Simulation summary

crystal  system  functional  remark  electronic energy of the first transition state relative to the separated reactants (Sn-O forms) [kJ/mol]  electronic energy of the first intermediate relative to the separated reactants (with the bond whole and a new group other than water on the metal) [kJ/mol]  electronic energy of the second transition state relative to the separated reactants (H transfer) [kJ/mol]  electronic energy of the second intermediate relative to the separated reactants (with the bond whole and a new group other than water on the metal) [kJ/mol]  electronic energy of the third transition state relative to the separated reactants (Sn-O breaks) [kJ/mol]
the aqueous cleavage of the Sn-O bond of Sn(CH3)(OH)2-OSn(OH)2CH3 (a cluster model of a tin-oxo resist) by H2O2 (keeping its O-O bond)  3 further explicit waters, etchant at 1 mol/L, a path on which the metal first binds the new group  ωB97M-V/SMD//B3LYP-D4  this method missed its lab check; includes the metal's uptake of water; the metal may hold too few waters; forms with a further bridge, which can be much lower, were left out  -65.6  -72.2  -63.4  -87.0  -66.1